According to r2SCAN+rVV10, a (11-24) slab of AuCuBa$_{2}$Sb$_{2}$ in #187 (top layer AuCuBa2Sb2, then AuCuBa2Sb2) has a tensile surface stress averaged over directions of 0.4 N/m.

According to r2SCAN, a (110) slab of Cu$_{5}$La$_{5}$O$_{13}$ in #83 (top layer half a plane of LaCuO, then O) has a tensile surface stress averaged over directions of 1.2 N/m.

According to r2SCAN, a (001) slab of WBaO$_{4}$-II (top layer O, then 2 O) has a tensile surface stress averaged over directions of 0.2 N/m.

At the r2SCAN level, a (001) slab of PtNi$_{3}$Si$_{4}$ in #11 (top layer Si, then Ni) shows a tensile surface stress averaged over directions of 1.2 N/m.

According to r2SCAN, a (10-10) slab of Al$_{2}$Ni$_{3}$Mn in #164 (top layer NiAl, then MnNi) has a tensile surface stress averaged over directions of 2.5 N/m.

According to r2SCAN+rVV10, the (001) surface of BiTeSe in C2/m (ending in BiTe over Se) has a tensile surface stress averaged over directions of 0.8 N/m.

At the r2SCAN level, a (10-10) slab of GaPtZr in #190 (top layer Zr, then Zr and 2 Pt) shows a tensile surface stress averaged over directions of 1.8 N/m.

According to r2SCAN+rVV10, the (110) surface of Nb4SiTe4 in Pbam (ending in Te over Te, Te, Te, Te and 2 Nb) has a tensile surface stress averaged over directions of 0.0 N/m.